Computed values

PbSn3O8 (Cmmm) | G0W0@r2SCAN | offset of the lowest direct bandgap above the fundamental bandgap in one-shot GW before excitonic corrections: 0.00 eV
Zr3Sn7O20 (P2/m) | G0W0@r2SCAN | offset of the lowest direct bandgap above the fundamental bandgap in one-shot GW before excitonic corrections: 0.00 eV
Ac4O3I4 (Pmm2) | G0W0@r2SCAN | offset of the lowest direct bandgap above the fundamental bandgap in one-shot GW before excitonic corrections: 0.54 eV